| crystal | symmetry | system | theory | remark | result |
|---|---|---|---|---|---|
| cesium lithium indium chloride (Cs$_{2}$LiInCl$_{6}$) | P4/mmm | - | PET-OMat-S (machine-learned potential) | - | B$_{0}$ 16 GPa |
| Hf3VCN3 | I4mm | -1% biaxial strain in the (001) plane | PBE | doubtful | D(E) averaged from about 0.2 eV below to about 0.2 eV above E$_{F}$ 0.423 states/eV per atom; strain-induced change in total energy 4.467 meV per atom; mean in-plane normal stress in the tension-positive convention -6.496 GPa |
| Pb3Zr2Se7 | I4/mmm | - | PBEsol | - | ρ$_{calc}$ 6.812 g/cc; mean NN distance 2.710 Å; lattice constant a 5.184 Å; c-axis length 24.61 Å; d$_{avg}$ (Se site to first-shell neighbours) 2.611 Å |
| CoNiSb6 | C2/m | - | PBE | - | D(E) averaged from about 0.4 eV below to about 0.4 eV above E$_{F}$ 0.409 states/eV per atom |